Crystal & Space group & Case & Functional & Remark & Result \\
\hline
CuAl & - & thin (110)-oriented layer, about 14 Å thick, with In for the outermost Al & LDA & - & vacuum work function 4.3 eV \\
VTl$_{3}$S$_{4}$ & I$\bar{4}$3m & Se substitutional on S, 1 in 16 & MACE-MPA-0 (machine-learned potential) & - & substitutional energy 0.1 eV \\
AlScGa$_{6}$In$_{4}$N$_{12}$ & Cm & - & MACE-MPA-0 (machine-learned potential) & - & polycrystalline transverse sound velocity 3.232 km/s; Debye temperature derived from elastic moduli 454.5 K \\
CrB-type CaSi & Cmcm & - & PBEsol & - & N(E) within ~0.4 eV of E$_{F}$ 0.425 states/eV per atom \\
Ag$_{2}$Ba$_{2}$CS & P$\bar{6}$m2 & As substitutional on C, 1 in 4 & r2SCAN & doubtful: it includes the strain energy of another functional's geometry & substitutional energy -4.4 eV \\
HfTi2N3 & P-3m1 & - & SevenNet-l3i5 (machine-learned potential) & - & E$_{form}$ -1.8 eV atom⁻¹ \\
GaIn$_{2}$Sb$_{3}$ & Imm2 & (010) slab, 13.5 Å film & LDA & - & CBM depth below vacuum 4.4 eV \\
HgCdSTe & P2 & Bi substitutional on Te (next to 2 Cd and 2 Hg), 1 in 6 & PBE & - & lattice parameter a 7.890 Å; b 4.281 Å; lattice constant c 10.06 Å; average distance from the impurity site to the 4 nearest atoms 2.967 Å; ΔV$_{atom}$/V$_{atom}$ 0.173 % \\
α′-InAg$_{3}$ & Pm$\bar{3}$m & neutral native In interstitial, 32-atom cell & r2SCAN & - & N(E) within ~0.4 eV of E$_{F}$ 0.287 states/eV per atom \\
HfAgRbTe$_{3}$ & P2$_{1}$/m & (001) slab, 10.0 Å film & PW91 & - & calculated bandgap 0.8 eV \\
ordered InSb$_{0.25}$P$_{0.75}$ & P$\bar{4}$3m & - & revPBE+D3(BJ) & - & E$_{form}$ -0.1 eV atom⁻¹ \\
BiSbS$_{2}$I$_{2}$ & Pmc2$_{1}$ & 2D slab, 2 layers & PBE+D3(BJ) & - & VBM depth below vacuum 6.2 eV \\